compound, symmetry, theory, a-axis length [Å], unit cell dimension c [Å], density ρ [g/cm³], average nearest-neighbour interatomic distance [Å], shortest interatomic contact [Å]
tetragonal B2CrW, I4_1md, DFT-r2SCAN, 3.026, 16.32, 11.45, 2.031, 1.820